First-principles data

Q: What does BLYP give for a film, in (110) orientation, of nickel selenide (about 9 Å thick, with tellurium in place of the outermost selenium)?
A: The calculated band gap is 0.00 eV.

Task: estimate the HSE06 hybrid DFT result for a Sn-for-Sb substitution (Sn_Sb) in a sheet of SbSe2 (1 of 12 replaced) (remark: doubtful: the step to a band edge, which was taken from another method's bands, may not hold here).
Answer: calculated gap between filled and empty levels 0.000 eV

Task: estimate the DFT (PBEsol) result for Ga substituting for Zn (5-fold site) in Ca3Cu3Zn8 (C2/m) (1 in 16).
Answer: substitution energy -0.36 eV

Task: estimate the PET-MAD-S 1.6 (machine-learned potential) result for tetragonal Sc5SnBi4 (I4/m).
Answer: bulk modulus 60 GPa